{"formula": "V4W5Mo", "sg": "P4/mmm", "xc": "r2SCAN meta-GGA", "mean atoms-in-molecules (AIM) charge on V [e]": 0.75, "mean atoms-in-molecules (AIM) charge on W [e]": -0.60, "mean atoms-in-molecules (AIM) charge on Mo [e]": 0.01}
{"formula": "Bi2Pd2O7", "sg": "Fd-3m", "xc": "r2SCAN meta-GGA", "mean atoms-in-molecules (AIM) charge on Bi [e]": 2.00, "mean atoms-in-molecules (AIM) charge on Pd [e]": 1.52, "mean atoms-in-molecules (AIM) charge on O [e]": -1.01}
{"formula": "Ni6GeAs", "sg": "No. 123", "xc": "r2SCAN meta-GGA", "mean atoms-in-molecules (AIM) charge on Ni [e]": -0.01, "mean atoms-in-molecules (AIM) charge on Ge [e]": 0.21, "mean atoms-in-molecules (AIM) charge on As [e]": -0.15}
{"formula": "Zr4SnC2", "sg": "No. 63", "xc": "r2SCAN meta-GGA", "mean atoms-in-molecules (AIM) charge on Zr [e]": 1.49, "mean atoms-in-molecules (AIM) charge on Sn [e]": -1.60, "mean atoms-in-molecules (AIM) charge on C [e]": -2.19}
{"formula": "LaRh2GaP", "sg": "No. 129", "xc": "r2SCAN meta-GGA", "mean atoms-in-molecules (AIM) charge on La [e]": 1.58, "mean atoms-in-molecules (AIM) charge on Rh [e]": -0.64, "mean atoms-in-molecules (AIM) charge on Ga [e]": 0.16, "mean atoms-in-molecules (AIM) charge on P [e]": -0.46}
{"formula": "C3H5NO2SZn", "sg": "No. 19", "xc": "r2SCAN+rVV10", "mean atoms-in-molecules (AIM) charge on N [e]": -1.14, "mean atoms-in-molecules (AIM) charge on H [e]": 0.21, "mean atoms-in-molecules (AIM) charge on Zn [e]": 1.12, "mean atoms-in-molecules (AIM) charge on C [e]": 0.65, "mean atoms-in-molecules (AIM) charge on O [e]": -1.26, "mean atoms-in-molecules (AIM) charge on S [e]": -0.49}
{"formula": "Ga2Te2Se", "sg": "No. 9", "xc": "r2SCAN+rVV10", "mean atoms-in-molecules (AIM) charge on Ga [e]": 0.81, "mean atoms-in-molecules (AIM) charge on Te [e]": -0.45, "mean atoms-in-molecules (AIM) charge on Se [e]": -0.73}
{"formula": "Li3FeV(PO4)2(OH)2", "sg": "No. 1", "xc": "r2SCAN+U", "mean atoms-in-molecules (AIM) charge on Li [e]": 0.91, "mean atoms-in-molecules (AIM) charge on Fe [e]": 1.53, "mean atoms-in-molecules (AIM) charge on V [e]": 2.03, "mean atoms-in-molecules (AIM) charge on H [e]": 0.59, "mean atoms-in-molecules (AIM) charge on P [e]": 3.88, "mean atoms-in-molecules (AIM) charge on O [e]": -1.52}
{"formula": "Rb2CrF6", "sg": "No. 225", "xc": "r2SCAN+U", "mean atoms-in-molecules (AIM) charge on Rb [e]": 0.93, "mean atoms-in-molecules (AIM) charge on Cr [e]": 2.31, "mean atoms-in-molecules (AIM) charge on F [e]": -0.69}
{"formula": "BaSr7Ca4", "sg": "No. 8", "xc": "r2SCAN meta-GGA", "mean atoms-in-molecules (AIM) charge on Ba [e]": 0.15, "mean atoms-in-molecules (AIM) charge on Sr [e]": 0.39, "mean atoms-in-molecules (AIM) charge on Ca [e]": -0.72}
{"formula": "Na3Ca2TaS6", "sg": "C2/m", "xc": "r2SCAN meta-GGA", "mean atoms-in-molecules (AIM) charge on Na [e]": 0.87, "mean atoms-in-molecules (AIM) charge on Ca [e]": 1.50, "mean atoms-in-molecules (AIM) charge on Ta [e]": 2.32, "mean atoms-in-molecules (AIM) charge on S [e]": -1.32}
{"formula": "MgVRh", "sg": "I4/mmm", "xc": "r2SCAN meta-GGA", "mean atoms-in-molecules (AIM) charge on Mg [e]": 1.21, "mean atoms-in-molecules (AIM) charge on V [e]": 0.71, "mean atoms-in-molecules (AIM) charge on Rh [e]": -1.93}
{"formula": "Li3TaSeS3", "sg": "No. 160", "xc": "r2SCAN+rVV10", "mean atoms-in-molecules (AIM) charge on Li [e]": 0.89, "mean atoms-in-molecules (AIM) charge on Ta [e]": 1.93, "mean atoms-in-molecules (AIM) charge on Se [e]": -1.09, "mean atoms-in-molecules (AIM) charge on S [e]": -1.17}
{"formula": "C14H12F2N4O4", "sg": "No. 9", "xc": "r2SCAN+rVV10", "mean atoms-in-molecules (AIM) charge on C [e]": 0.68, "mean atoms-in-molecules (AIM) charge on H [e]": 0.16, "mean atoms-in-molecules (AIM) charge on O [e]": -1.19, "mean atoms-in-molecules (AIM) charge on N [e]": -1.31, "mean atoms-in-molecules (AIM) charge on F [e]": -0.69}
{"formula": "orpiment (As2S3)", "sg": "P21/c", "xc": "r2SCAN+rVV10", "mean atoms-in-molecules (AIM) charge on As [e]": 0.86, "mean atoms-in-molecules (AIM) charge on S [e]": -0.58}
{"formula": "PtSn5Se4", "sg": "No. 139", "xc": "r2SCAN+rVV10", "mean atoms-in-molecules (AIM) charge on Pt [e]": -1.02, "mean atoms-in-molecules (AIM) charge on Sn [e]": 0.91, "mean atoms-in-molecules (AIM) charge on Se [e]": -0.89}